Computed values

When Ti3Pb on amorphous SiO2 is calculated with r²SCAN (remark: a learned potential made the glass), the effective workfunction Φ_eff is 4.058 eV, the work function Φ of the detached electrode is 4.081 eV and the unrelaxed work of adhesion is 0.675 J/m2.